Computed values

## monoclinic Zr4AlIn in Cm, monoclinic
HSE06 results
remark: doubtful: it includes the strain energy of another functional's geometry
energy of formation: -0.4 eV/atom

## rhombohedral TaMoS2Se2 in R3m, rhombohedral
rev-vdW-DF2 results
energy of formation: -0.9 eV/atom

## monoclinic IrHgS4 in P2/m, monoclinic
RPA@r²SCAN results
remark: doubtful: it includes the strain energy of another functional's geometry
energy of formation: -0.3 eV/atom

## monoclinic Ca2BiTaO6 in C2/m, monoclinic
r2SCAN results
energy of formation: -2.8 eV/atom

## Sr2Ir in C2/m
r2SCAN results
energy of formation: -0.2 eV/atom

## rhombohedral KInBa2Br6 in R3, rhombohedral
PET-OMAD-S (machine-learned potential) results
energy of formation: -1.9 eV/atom

## tetragonal La2HfRh4Pb3 in P-4m2, tetragonal
r2SCAN results
energy of formation: -0.6 eV/atom

## cubic Ga4PBi3 in P-43m, cubic
HSE06 results
remark: doubtful: it includes the strain energy of another functional's geometry
energy of formation: -0.1 eV/atom

## monoclinic KAlSeTe in P21, monoclinic
LDA results
remark: doubtful: it includes the strain energy of another functional's geometry
energy of formation: -1.0 eV/atom

## NbMn8Ni3 in P3m1
PBEsol results
energy of formation: 0.0 eV/atom

## monoclinic Ba2Bi2O7 in C2/m, monoclinic
HSE06 results
energy of formation: -1.5 eV/atom

## LiTlO in Pmmn
r2SCAN results
energy of formation: -1.4 eV/atom